First-principles data

[DFT-PBEsol] CrFeB4 in P6/mmm, no. 191: total magnetic moment per atom = 0.31 μ_B/atom
[DFT-HSE06] Fe7Pb in I4/mmm (remark: doubtful: it relaxed to a cell whose proportions differ from the given one's by over 8%): total magnetic moment per atom = 2.57 μ_B/atom
[WC] Pd2Ni in P-3m1, no. 164: total magnetic moment per atom = 0.52 μ_B/atom
[DFT-PBEsol] Nb2WReS8 in Pmm2, no. 25, same cell size and shape as Nb2WReSe8: total magnetic moment per atom = 0.00 μ_B/atom
[N12] Co5Cu2 in C2/m, no. 12: total magnetic moment per atom = 1.08 μ_B/atom
[DFT-PBEsol] SrMnSb in P4/nmm, at 4.5 GPa: total magnetic moment per atom = 1.24 μ_B/atom
[DFT-r2SCAN] rock-salt NpS, under biaxial strain of +0.8% in the (001) plane: total magnetic moment per atom = 2.12 μ_B/atom
[rev-vdW-DF2] Mo3VS8 in P-6m2, no. 187, under biaxial strain of +0.75% in the (0001) plane: total magnetic moment per atom = 0.06 μ_B/atom
[OFR2] Mn4Co3Ni in P4/mmm: total magnetic moment per atom = 2.12 μ_B/atom
[DFT-PBEsol] Li2MnGeSe4 in I-42m, no. 121, 120° spin-spiral state: total magnetic moment per atom = 0.00 μ_B/atom
[DFT-HSE06] USb2 in Pnma, no. 62: total magnetic moment per atom = 0.69 μ_B/atom
[rMS-RPBEl] Mn2Cr3AlS8 in R-3m, no. 166: total magnetic moment per atom = 0.07 μ_B/atom